r2SCAN+U and HSE06 gives Tl₂Fe(SO₄)₂·6H₂O Tutton salt a static relative permittivity of 8.5.

r2SCAN+U and HSE06 gives CoRh₂TiO₆ (space group R3, #146) a static relative permittivity of 15.5.

r2SCAN and r2SCAN+rVV10 predicts that Cd₄Te₂SeS (space group I4̄2m, #121) has a static relative permittivity of 10.3.

r2SCAN gives Li₈N₂Se (space group I4₁md, #109) a static relative permittivity of 18.6.

r2SCAN and r2SCAN+rVV10 predicts that double perovskite cesium sodium yttrium chloride has a static relative permittivity of 7.3.

r2SCAN and r2SCAN+rVV10 gives AgBO₂ (silver metaborate) (space group C2/c, #15) a static relative permittivity of 6.9.

r2SCAN gives BaCaAl₄O₈ (space group Imm2, #44) a static relative permittivity of 9.8.

r2SCAN and r2SCAN+rVV10 gives Ba4TiP4 (space group P-43n) a static relative permittivity of 18.1.

r2SCAN and r2SCAN+rVV10 gives Mg5Te4Se (space group P3m1) a static relative permittivity of 7.3.

r2SCAN gives SrB₂S₄ (space group R3̄, #148) a static relative permittivity of 8.9.

r2SCAN predicts that SrGeV2O8 (space group C2/c) has a static relative permittivity of 9.4.

r2SCAN gives LiNbO3 (space group C2/c) a static relative permittivity of 20.2. In the lab, LiNbO3 (R3c) shows a static permittivity of 28 (single crystal, 298 K, component along modulating field).